Simulation summary

Calculations on Mg3Cd3Te2Se4 in P-4m2, #115 with r2SCAN+rVV10 yield a heat of formation of -0.9 eV per atom. With r²SCAN, we obtain for LiB6C in Amm2, #38 a heat of formation of -0.2 eV per atom. With r2SCAN+U, we obtain for NiSeO3 in Pnma a heat of formation of -1.1 eV per atom. As measured, NiSeO3 (phase not stated) has a formation enthalpy of -135.6 kcal/mol, or -1.176 eV/atom (298 K). With r2SCAN+U, we obtain for Ni7Ga2O10 in P-1, #2 a heat of formation of -1.4 eV per atom. Calculations on Sr2PtBi in Fm-3m with r2SCAN+rVV10 yield a heat of formation of -0.8 eV per atom. Calculations on Sc2Ti2N4H in Fd-3m, #227 with r²SCAN yield a heat of formation of -1.6 eV per atom. Calculations on Y2ZrRu2Ag2 in I4/mmm, #139 with r²SCAN yield a heat of formation of -0.4 eV per atom. Calculations on SrCa6Zn8Os(CO3)16 in R-3, #148 with r²SCAN yield a heat of formation of -1.9 eV per atom. With r²SCAN, we obtain for K2Zn2ZrS5 in C2/m, #12 a heat of formation of -1.4 eV per atom. Calculations on Tb3Mg2B4 in P-3m1, #164 with r2SCAN+rVV10 yield a heat of formation of -0.4 eV per atom. Calculations on VP2O7 in P21/c with r2SCAN+U yield a heat of formation of -2.5 eV per atom. Calculations on ScTiW2 in P4/nmm with r²SCAN yield a heat of formation of 0.0 eV per atom. With r²SCAN, we obtain for BiTcO5 in P-1, #2 a heat of formation of -1.4 eV per atom. Calculations on Rb4Ta5W10N20 in Amm2, #38 with r2SCAN+rVV10 yield a heat of formation of -0.8 eV per atom. With HSE, we obtain for Ta2O5 in Pmmn a heat of formation of -2.9 eV per atom. In the lab, Ta2O5 (phase not stated) shows a formation enthalpy of -2090 kJ/mol (298 K). Calculations on Cu2ScInO4 in P2/m, #10 with HSE yield a heat of formation of -1.9 eV per atom.